Computed values

Compound  Space group  Case  Theory  Remark  Result
orthorhombic Nb3Pd  Cmmm  (010) slab, 8.7 Å thick film  CHGNet 0.3.0 (machine-learned potential)  -  E_surf 1.54 J m-2
cubic TaCoNiAl  F-43m  -  SOGGA  -  computed VBM–CBM gap 0.00 eV
cubic Ba2AuAs  Fm-3m  -  PET-OMat-S (machine-learned potential)  -  mean atomic volume 32.8 A^3/atom
orthorhombic BeSiN2  -  Ag_Si, on 1 of 8 sublattice sites  r2SCAN+D3(BJ)-ATM  doubtful: it includes the strain energy of another functional's geometry  energy of substitution 10.22 eV
orthorhombic Ru3Ga2Al  Cmmm  (100) slab, 4.2 Å thick film  DFT-PBEsol  -  E_surf 2.29 J m-2
rhombohedral Mg4Au3In  R-3m  (10-10) slab, 6.8 Å thick film  vdW-DF-C09  doubtful: the cells may differ in a second way, such as a distortion that only some of them made, so their differences needn't come from the stated change  vacuum work function 3.72 eV
trigonal Pt8Ag  P-31m  (0001) slab, 13.6 Å thick film  DFT-r2SCAN  doubtful  D(E) averaged from about 0.2 eV below to about 0.2 eV above E_F 1.479 states/eV per atom
monoclinic Ca2PtAu  P21/m  -  HISS  -  computed VBM–CBM gap 0.00 eV
monoclinic HfTiS2Se2  Pm  2D form, number of layers: 1  rMS-RPBEl  -  E_vac − E_CBM 5.18 eV
orthorhombic RbPd2F5  Imma  -  DFT-PBEsol  -  D(E) averaged from about 0.4 eV below to about 0.4 eV above E_F 0.543 states/eV per atom
PdAu2Sn6  -  (100)-oriented slab, thickness: approx. 10 Å, indexing: ordered cell, substitution: Pb for outermost Sn  TASK  -  vacuum work function 3.86 eV
tetragonal Pb3Sn2SeTe4  I4/mmm  (100) slab, 8.9 Å thick film  BEEF-vdW  doubtful: it includes the strain energy of another functional's geometry  E_surf 0.25 J m-2